Simulation summary

HLE17 predicts that Ti2Cu3 (P4/nmm, no. 129) (biaxially strained by +3.6% in the (001) plane) has a density of states within about 0.2 eV of the Fermi level of 0.616 states/eV per atom, a spin polarisation near the Fermi level of 9.42 % and a largest spin moment on one atom of 0.886 μB. r²SCAN-L gives YPt2Ge2 (P4/nmm) (at 3 GPa) a density of states within about 0.2 eV of the Fermi level of 0.534 states/eV per atom. r2SCAN predicts that CrAg3Te4 (P-43m, no. 215) has a density of states within about 0.2 eV of the Fermi level of 0.483 states/eV per atom, a spin polarisation near the Fermi level of 29.43 % and a largest spin moment on one atom of 2.458 μB. HSE06 gives IrB (iridium monoboride) (Cmcm, no. 63) (biaxially strained by +1.5% in the (010) plane) a density of states within about 0.2 eV of the Fermi level of 0.070 states/eV per atom, an energy relative to the unstrained cell of 9.805 meV/atom and a mean in-plane stress, positive in tension of 9.213 GPa. HSE06 gives KPtH3 (P63/mmc) (remark: doubtful) a density of states within about 0.2 eV of the Fermi level of 0.070 states/eV per atom. PBEsol predicts that Fe2PtNiN (P4/mmm, no. 123) has a density of states within about 0.2 eV of the Fermi level of 0.828 states/eV per atom, a spin polarisation near the Fermi level of -64.25 %, a shear modulus (Hill average) of 100.4 GPa, a Young's modulus (Hill average) of 265.0 GPa, an elastic constant C11 of 409.9 GPa and an elastic constant C12 of 153.8 GPa. HSE06 gives Ni5SnAs2 (Immm, no. 71) a density of states within about 0.2 eV of the Fermi level of 0.408 states/eV per atom. HSE06 gives RuFe2AlC (P4/mmm) a density of states within about 0.2 eV of the Fermi level of 0.230 states/eV per atom, a spin polarisation near the Fermi level of 12.32 % and a largest spin moment on one atom of 2.507 μB. optB88-vdW predicts that Pt3Se4 (C2/m, no. 12) has a density of states within about 0.2 eV of the Fermi level of 0.419 states/eV per atom. PBEsol predicts that Ru3Mo4 (I4/mmm) has a density of states within about 0.2 eV of the Fermi level of 1.274 states/eV per atom. TM predicts that rock-salt titanium(IV) carbide (Fm-3m, no. 225) has a density of states within about 0.2 eV of the Fermi level of 0.143 states/eV per atom. LDA predicts that BaMn2PAs (I4mm) has a density of states within about 0.2 eV of the Fermi level of 0.679 states/eV per atom, a spin polarisation near the Fermi level of -30.23 %, a largest spin moment on one atom of 1.432 μB, a magnetocrystalline anisotropy (positive for an easy axis) of 0.114 meV/atom, a magnetocrystalline anisotropy per volume (positive for an easy axis) of 0.981 MJ/m³ and an orbital moment of the most magnetic element of 0.042 μB. LAK gives Na2ScTiSe4 (P2/m, no. 10) (remark: doubtful) a density of states within about 0.2 eV of the Fermi level of 0.413 states/eV per atom. r2SCAN predicts that LuNiC2 (P4/nmm, no. 129) (keeping the ScNiC2 lattice) has a density of states within about 0.2 eV of the Fermi level of 0.367 states/eV per atom, a shear modulus (Hill average) of 127.8 GPa, a Young's modulus (Hill average) of 328.1 GPa, an elastic constant C11 of 404.7 GPa, an elastic constant C12 of 216.7 GPa and an elastic constant C13 of 132.1 GPa. HSE06 gives Ru3Ga2B2 (Cmmm, no. 65) a density of states within about 0.2 eV of the Fermi level of 0.249 states/eV per atom. LDA predicts that ScCu4Cd (F-43m, no. 216) has a density of states within about 0.2 eV of the Fermi level of 0.498 states/eV per atom.